Compound, Space group, Functional, Remark, Result
MgNi2Sb, Fm-3m, GGA-PBEsol, -, density of states within about 0.2 eV of the Fermi level 0.416 states/eV per atom; mean Fermi velocity 6.330 10⁵ m/s
Sr6SiO8, Fm-3m, rigid-ion Morse (force field), -, volume 17 Å³/atom
RbZnSbI6, P312, RS-DDH, -, calculated smallest direct gap 3.652 eV
rhombohedral LaAlO3, -, r²SCAN, without LO-TO splitting, highest zone-center phonon frequency 771 cm-1